Computed values

compound & system & method & remark & enthalpy change from the free reactants at 298 K [kJ/mol] \\
\hline
pre-reaction complex of the gas-phase insertion IrCl(CO)₃ + SiCl₂ → Ir(SiCl₃)(CO)₃ & singlet & PBE0-D3(BJ)//ωB97X-D3(BJ) & not checked against measurements & -103.6 \\